Computed values

Calculations on a shorted capacitor of polar (Pca21) Hf0.5Zr0.5O2 (111) between Rh(111) electrodes (6 cation planes thick, ordered alloy, fcc Rh strained to fit the film, abrupt single-domain model, polarization counted from cubic fluorite, with 1/2 F added for each outermost cation at its top interface, polarized toward the top interface) with r2SCAN+rVV10 (remark: not checked against measurements; rough, as the potential in the film isn't linear; the film became distorted at an interface) yield a D at the film center of 40.6 μC cm⁻².